We ran PBE+D3 on a (100) slab of Al3P2As (#44) (3.9 Å film) (remark: doubtful: it includes the strain energy of another functional's geometry) and found that its surface energy per unit area is 0.83 J m-2. We ran r²SCAN on a (11-20) slab of GaAl3As3Bi (#160) (10.3 Å film) and found that its surface energy per unit area is 0.60 J m-2. We ran GGA-PBE on the (110) surface of NbFeSb (F-43m) (12.6 Å film) (remark: doubtful) and found that its surface energy per unit area is 1.93 J m-2. We ran RPBE on a (010) slab of ordered Hf0.5Zr0.5Si (#11) (7.6 Å film) (remark: doubtful: it includes the strain energy of another functional's geometry) and found that its surface energy per unit area is 1.66 J m-2. When a (11-20) slab of Cu2SeBr (#160) (7.7 Å film) is calculated with MACE-MPA-0 (machine-learned potential), the surface energy per unit area is 0.19 J m-2. When a (001) slab of scheelite-type HfGeO4 (5.2 Å film) is calculated with SevenNet-l3i5 (machine-learned potential), the surface energy per unit area is 0.87 J m-2. We ran PBE+D3 on a (100) slab of rutile SnO2 (#136) (9.5 Å film) and found that its surface energy per unit area is 1.34 J m-2. We ran r²SCAN on a (010) slab of W2MoGeSi5 (#8) (4.5 Å film) (remark: doubtful: it includes the strain energy of another functional's geometry) and found that its surface energy per unit area is 2.17 J m-2. When a (001) slab of face-centered cubic Li (4.3 Å film) is calculated with DFT-LDA, the surface energy per unit area is 0.64 J m-2. When a (001) slab of FeAs4 (#15) (8.9 Å film) is calculated with GGA-PBE (remark: doubtful: it includes the strain energy of another functional's geometry), the surface energy per unit area is 0.60 J m-2. When a (001) slab of body-centered cubic Mo (11.1 Å film) is calculated with DFT-LDA (remark: doubtful: it includes the strain energy of another functional's geometry), the surface energy per unit area is 3.72 J m-2. In the lab, Mo (bcc, Im-3m) shows a mean surface energy of 2.2 J/m². When a (110) slab of FePd3 (#47) (8.9 Å film) is calculated with MEAM (force field), the surface energy per unit area is 1.65 J m-2. When a (110) slab of Cd3SeS2 (#36) (12.6 Å film) is calculated with DFT-LDA (remark: doubtful: it includes the strain energy of another functional's geometry), the surface energy per unit area is 0.44 J m-2. When a (001) slab of rock-salt YAs (14.6 Å film) is calculated with GGA-PBE, the surface energy per unit area is 0.65 J m-2. When the (10-10) surface of Cu2InAlO4 (P-3m1) (5.3 Å film) is calculated with MACE-MPA-0+D3(BJ) (machine-learned potential), the surface energy per unit area is 0.88 J m-2. When a (100) slab of Ti3Nb (#139) (4.0 Å film) is calculated with GGA-PBE, the surface energy per unit area is 1.60 J m-2.